{"formula": "defect chalcopyrite zinc indium selenide", "xc": "PBE", "remark": "doubtful: it includes the strain energy of another functional's geometry", "energy relative to the Aem2 structure [meV/atom]": -10.05}